wurtzite ZnO in P63mc, Ag on Zn's site next to interstitial H, charge 0, Cs symmetry, local vibrational mode: the highest of 4, mainly a stretch of O-H by HSE06 at r²SCAN's lattice → wave number within the harmonic approximation 3567 cm-1
AlMe3 adsorbed on Co(0001), with a full layer of H in fcc hollows, coverage 1.19 per nm², intact by r²SCAN+rVV10 → sum of the net atomic Bader charges over the adsorbate -0.01 e, ΔΦ 0.22 eV, adsorbate magnetic moment, Hirshfeld spin analysis, magnitude 0.00 μ_B
amorphous In-Ga-Zn oxide (In:Ga:Zn = 1:1:2), Zn atom (bonded to 4 O; 2.44 Å from the defect) at interstitial H (charge -1; as a hydroxyl; nearest metals Zn at 2.4 Å, Zn at 2.4 Å, Zn at 2.5 Å, Ga at 2.8 Å and In at 3.0 Å) by DFT-r2SCAN (remark: such values missed their lab check; a learned potential made the glass; it may ionize in a larger cell; metals trap two of the electrons, and in HSE06 such forms are almost never as stable as charge +1) → ⁶⁷Zn quadrupole coupling constant (C_Q) 29.6 MHz, quadrupole asymmetry parameter η 0.50
fluorinated α-Al2O3(1-102), with 8.2 terminal F and 8.2 bridging F per nm², etch step *AlF3 + HCl(g) → *AlF3-Cl + H (on 1 O) (HCl splitting its H-Cl bond), 1.22 nm² surface cell by HSE06-D3(BJ)//r²SCAN+rVV10 (remark: not checked against measurements; a higher saddle may lie on the way; a lower path may exist; a surface atom is also pulled from its site; the saddle covers only a later part of the step; the surface is metastable, as it has a lower form) → intrinsic activation barrier (referenced to the adsorbed reactants) 2.17 eV, transition state energy E_TS referenced to the free reactants 1.97 eV, overall E_a (max. rise from any state to a later state) 2.17 eV
the gas-phase dissociative electron attachment e⁻ + Mo(CO)4(PF3) → Mo(CO)4 + PF3⁻ by r²SCAN-D4//ωB97X-D3(BJ) (remark: not checked against measurements) → thermodynamic threshold (T = 0 K) 1.69 eV
indium gallium zinc oxide (InGaZnO4) in No. 10, O_i–Al_Ga center, chemically ordered cations, lowest-energy relaxed structure in each charge state by DFT-r2SCAN (remark: not checked against measurements) → minimum principal component of the elastic dipole tensor, charge state +2, Fermi level at the valence band maximum (positive for expansion) 3.2 eV, elastic dipole P_mid (intermediate eigenvalue, positive for outward expansion of the crystal), charge +2, E_F = VBM 14.6 eV, elastic dipole tensor, max. principal value (q = +2, E_F at VBM, > 0 for expansion) 21.3 eV
an isolated pair of neutral Fe and Re atoms, lowest electronic state found, spin-unrestricted by scalar-relativistic Hartree-Fock (remark: unlike r2SCAN's) → net unpaired electron count at an internuclear distance of 2 Å 1
dissociative attachment process e + SeH(CF3) → H + Se(CF3)⁻ in the gas phase by PBE0-D3(BJ)//ωB97X-D3(BJ) (remark: not checked against measurements) → thermodynamic threshold (T = 0 K) 0.37 eV
an O vacancy in amorphous In-Ga-Zn oxide (In:Ga:Zn = 4:2:3), 168-atom sample no. 1 by DFT-r2SCAN (remark: a learned potential made the glass; not checked against measurements) → macroscopic migration barrier, highest saddle on the easiest long-range path minus deepest-site energy, q = +2 1.45 eV
α-cristobalite SiO2(101) with 4.9 single silanols per nm², reaction Zr-O-H* + Hf(NMe2)4 → Zr-O-Hf(NMe2)3* + HNMe2 (next cycle's ligand exchange; following O-H* + ZrCl4 → O-ZrCl3* + HCl and then O-ZrCl3* + H2O → O-ZrCl2(OH)* + HCl and then O-ZrCl2(OH)* + H2O → O-ZrCl(OH)2* + HCl and then O-ZrCl(OH)2* + H2O → O-Zr(OH)3* + HCl; the grafted Zr is bonded to one O and one OH of the surface), 1.63 nm² cell by ωB97M-V//r²SCAN+rVV10 (remark: not checked against measurements) → adsorption energy before reaction, E(adsorbed) − E(separated) -2.21 eV, reaction energy ΔE, separated reactants → separated products -1.49 eV, reaction energy from separated reactants to separated products, best site found -1.72 eV, reaction energy ΔE, separated reactants → adsorbed products (before desorption) -3.07 eV, desorption energy E_des (gaseous product) 1.58 eV
Ruddlesden-Popper phase Sr3Ti2O7 with 1 La-for-Sr and 1 Sc-for-Ti substitutions per 2 formula units, lowest arrangement found, stress-free, space group P1, the ideal Ruddlesden-Popper cell's axes a ≤ b by DFT-PBEsol (remark: the same calculation in PBEsol on the r2SCAN+rVV10 structure missed its lab check) → optical dielectric constant along the a axis 5.17, b-axis optical permittivity 5.17, high-frequency dielectric constant along c 4.95
(111) face of silicon capped with chlorine atoms, reaction GeH4(g) + Cl* → H* + GeH3Cl(g) (exchange with a surface group; the two bonds swap partners) at a surface Si atom, 1.15 nm² surface cell by r²SCAN+rVV10 (remark: not checked against measurements) → transition-state energy relative to the adsorbed state 2.19 eV, relative energy of the transition state (zero = separated reactants) 2.05 eV, reverse barrier from the adsorbed products 2.06 eV, overall energy barrier including desorption (largest rise from any state to a later one) 2.19 eV